Crystal; Symmetry; Case; Functional; Result
Ca4IrZn; C2/c; (001) surface, 11.0 Å film; GAM; density of states within about 0.2 eV of the Fermi level 0.771 states/eV per atom
Y2PdGe2; No. 127; -; PBEsol; "density of states within about 0.2 eV of the Fermi level 0.605 states/eV per atom; shear modulus (Hill average) 48.24 GPa; Young's modulus (Hill average) 124.9 GPa; elastic constant C11 126.7 GPa; elastic constant C12 83.76 GPa; elastic constant C13 83.05 GPa"
Mo2Ru5; R-3m; -; PBEsol; "density of states within about 0.2 eV of the Fermi level 1.143 states/eV per atom; shear modulus (Hill average) 153.4 GPa; Young's modulus (Hill average) 395.7 GPa; elastic constant C11 538.9 GPa; elastic constant C12 215.2 GPa; elastic constant C13 181.0 GPa"
ZrNbMn4; P-3m1; (10-10) surface, 4.2 Å film; r²SCAN+rVV10; "density of states within about 0.2 eV of the Fermi level 0.927 states/eV per atom; spin polarisation near the Fermi level -4.94 %; largest spin moment on one atom 4.052 μB"
TaAl; No. 141; (110) facet, 11.1 Å thick layer; r2SCAN; density of states within about 0.2 eV of the Fermi level 0.645 states/eV per atom
TaMnRuGa; No. 216; -; r2SCAN; "density of states within about 0.2 eV of the Fermi level 0.700 states/eV per atom; mean Fermi velocity 2.074 10⁵ m/s; spin polarisation near the Fermi level -94.30 %; largest spin moment on one atom 1.253 μB"
ordered CoIn0.2Al0.8; No. 123; (110) facet, 8.0 Å thick layer; BEEF-vdW; density of states within about 0.2 eV of the Fermi level 0.817 states/eV per atom
Ir3Zn; P-6m2; (11-20) surface, 8.2 Å film; r2SCAN; density of states within about 0.2 eV of the Fermi level 1.018 states/eV per atom